Computed values

According to r²SCAN, cubic Ba3Bi4O12 (Im-3m, No. 229) has a shear elastic modulus of 74 GPa and a Young modulus of 185 GPa.
According to r²SCAN, tetragonal Li31MnO8SeCl15 (P4mm, No. 99) has a shear elastic modulus of 27 GPa and a Young modulus of 66 GPa.
According to r²SCAN, trigonal Ga36AsN35 (P3m1, No. 156) has a shear elastic modulus of 110 GPa and a Young modulus of 277 GPa.
At the r²SCAN level, Zr3Ta3N (Fd-3m) shows a shear elastic modulus of 56 GPa and a Young modulus of 149 GPa.
At the r²SCAN level, B8O (R3m) shows a shear elastic modulus of 202 GPa and a Young modulus of 462 GPa.
According to r²SCAN, trigonal Hf3TaMn3Fe5 (P3m1, No. 156) has a shear elastic modulus of 88 GPa and a Young modulus of 218 GPa.
At the r²SCAN level, cubic HfRu8Si7 (Pm-3m, No. 221) shows a shear elastic modulus of 105 GPa and a Young modulus of 278 GPa.
At the r²SCAN level, tetragonal ordered Na0.25Li0.75MgSbO4 (I-42d, No. 122) shows a shear elastic modulus of 61 GPa and a Young modulus of 153 GPa.
According to r2SCAN+rVV10, tetragonal Ba5Zn3O (P4/mmm, No. 123) has a shear elastic modulus of 18 GPa and a Young modulus of 43 GPa.
At the r2SCAN+D4 level, trigonal ordered AlGe0.5Si0.5Te (P-3m1, No. 164) shows a shear elastic modulus of 19 GPa and a Young modulus of 47 GPa.
At the r²SCAN level, tetragonal TiMnCo2Sb2 (I-42d, No. 122) shows a shear elastic modulus of 69 GPa and a Young modulus of 175 GPa.
At the r2SCAN+rVV10 level, monoclinic ordered Rb0.5Na0.25Li0.25CaI3 (C2/m, No. 12) shows a shear elastic modulus of 6 GPa and a Young modulus of 16 GPa.
According to r2SCAN+U, orthorhombic Sr2ZnO3 (Immm, No. 71) has a shear elastic modulus of 52 GPa and a Young modulus of 133 GPa.
According to r²SCAN, tetragonal LaAl4 (I4/mmm, No. 139) has a shear elastic modulus of 29 GPa and a Young modulus of 77 GPa.
According to r2SCAN+D4, tetragonal Nb3S2 (I4/mmm, No. 139) has a shear elastic modulus of 59 GPa and a Young modulus of 140 GPa.
At the r²SCAN level, trigonal CuAlHf2N4 (P3m1, No. 156) shows a shear elastic modulus of 76 GPa and a Young modulus of 204 GPa.
At the r²SCAN level, trigonal CsRb5BaBi4Zr4O18 (P3m1, No. 156) shows a shear elastic modulus of 37 GPa and a Young modulus of 92 GPa.
At the r²SCAN level, Li12Ge2S5 (R-3m) shows a shear elastic modulus of 33 GPa and a Young modulus of 80 GPa.
At the r²SCAN level, Tl3In5S8 (Cc) shows a shear elastic modulus of 9 GPa and a Young modulus of 23 GPa.
At the r²SCAN level, orthorhombic CoNi5Cu5ZnH6 (Pmmm, No. 47) shows a shear elastic modulus of 65 GPa and a Young modulus of 175 GPa.
At the r²SCAN level, orthorhombic CsCuZrSe2S (Cmcm, No. 63) shows a shear elastic modulus of 26 GPa and a Young modulus of 63 GPa.
At the r²SCAN level, orthorhombic ordered Hg0.6Zn0.4BeTe2 (C222, No. 21) shows a shear elastic modulus of 27 GPa and a Young modulus of 70 GPa.
According to r²SCAN, orthorhombic SrRh3O6 (Cmcm, No. 63) has a shear elastic modulus of 49 GPa and a Young modulus of 127 GPa.
According to r²SCAN, Cu2Au3 (P4132) has a shear elastic modulus of 30 GPa and a Young modulus of 83 GPa.